{"compound": "TiMoMn4", "space_group": "F-43m, No. 216", "system": "neutral Mn_Ti, relative to the pure elements, supercell of 24 atoms", "method": "r²SCAN", "formation energy [eV]": -0.69}